Calculated properties

- BaMoO$_{3}$(SeO$_{3}$) [#14]: DFT (r2SCAN) elastic constant C$_{11}$ 90.7 GPa, elastic constant C$_{12}$ 45.8 GPa, elastic constant C$_{13}$ 32.7 GPa, elastic constant C$_{22}$ 113 GPa, elastic constant C$_{23}$ 43.8 GPa, elastic constant C$_{33}$ 81.7 GPa
- CdNpO$_{4}$ [#65]: DFT (r2SCAN) atomic volume 14.0 Å³/atom